First-principles data

Task: estimate the PBE0 result for rhombohedral BiFeO3 (P = 15 GPa).
Answer: theoretical VBM–CBM gap 3.77 eV

Task: estimate the DFT-LDA result for ScAlBN3 (Cmcm).
Answer: theoretical VBM–CBM gap 0.00 eV

Task: estimate the DFT (PBE) result for Al3AgSn (Cm) (P = 10 GPa).
Answer: theoretical VBM–CBM gap 0.00 eV

Task: estimate the HSE06@PBE result for YGaAl2N4 (P-42m).
Answer: theoretical VBM–CBM gap 3.07 eV

Q: What does DFT (r2SCAN) give for InLiO (P4/mmm) (+1.5% biaxial strain in the (001) plane)?
A: The theoretical VBM–CBM gap is 0.00 eV.

Task: estimate the DFT-LDA result for HfTi3Si4 (Pmmn).
Answer: theoretical VBM–CBM gap 0.00 eV

Task: estimate the DFT (PBEsol) result for Si4CGe3 (Amm2) (+3% axial strain in the [100] direction).
Answer: theoretical VBM–CBM gap 0.00 eV

Task: estimate the PBE0 result for Hf2ZrTiO8 (C222).
Answer: theoretical VBM–CBM gap 5.29 eV

Q: What does DFT (PBE) give for Pb2SnSe2Te (I4mm)?
A: The theoretical VBM–CBM gap is 0.23 eV.

Task: estimate the hybrid DFT (HSE06) result for rock-salt KF (+2% axial strain in the [001] direction).
Answer: theoretical VBM–CBM gap 8.19 eV
In the lab, unstrained KF (rocksalt, Fm-3m) shows a band gap of 10.7 eV.

Q: What does HSE06@PBE give for K2Sn2Se5 (C2/c) (P = 4.5 GPa) (remark: doubtful: the k-points may have missed a band edge, or a crossing of bands)?
A: The theoretical VBM–CBM gap is 1.54 eV.

Q: What does DFT (r2SCAN) give for RhCo2Ni (Pmm2)?
A: The theoretical VBM–CBM gap is 0.00 eV.